First-principles data

According to PBEsol on rescaled r2SCAN geometries, the substitutional-interstitial Si-C pair (Si on the Mo site) in Mo (space group Im-3m, cubic) (supercell with 108 lattice sites) (remark: not checked against measurements; the interaction reaches far, so further shells and periodic images may matter; only an order of magnitude, with no vibrational entropy) has a log₁₀ K$_{pair}$ at 100 °C (dilute-limit equilibrium ratio of pair concentration to the product of isolated-solute concentrations, all per host atom) of 8.9 and a log₁₀ K$_{pair}$ at 400 °C (dilute-limit equilibrium ratio of pair concentration to the product of isolated-solute concentrations, all per host atom) of 5.1.